(1 0 0)-oriented V3Ga2 surface (space group No. 127), 9.8 Å film by r2SCAN+SOC => density of electronic states g(E) within roughly 0.2 eV on either side of the Fermi level 0.820 states/eV per atom
Sc5PtNi4 (space group No. 123) by PBEsol => ΔE_f -0.64 eV/atom
HgAlBSnO6 (space group R3) by PBEsol => effective mass of electrons 0.30 mₑ
LiSc4AgZn2 (space group C2/m) by PBEsol => density of electronic states g(E) within roughly 0.4 eV on either side of the Fermi level 1.028 states/eV per atom
Sn2HfSiO6 (space group No. 146) by rMS-RPBEl => orientationally averaged effective hole mass (harmonic average) 0.462 mₑ
(10-10)-oriented MnPdS2 surface (space group No. 166), 3.6 Å film by PBEsol => density of electronic states g(E) within roughly 0.2 eV on either side of the Fermi level 0.615 states/eV per atom, spin polarization around the Fermi energy 30.17 %, largest local magnetic moment (spin contribution) 2.073 Bohr magnetons
YbPtGe (space group Pnma), (001) surface, 7.4 Å film by SevenNet-0 (machine-learned potential) => surface energy per unit area 1.07 J/m²
TaNbO5 (space group No. 8) by MACE-MPA-0 (machine-learned potential) => Voigt–Reuss–Hill shear modulus 25.72 GPa, VRH-averaged elastic modulus E 68.45 GPa, mixing energy relative to Ta2O5 and Nb2O5 in the C2/m structure -3.243 meV atom⁻¹, ν_H 0.330, longitudinal wave velocity of the polycrystalline aggregate 4.817 km/s, transverse sound velocity v_t of the polycrystalline aggregate 2.424 km/s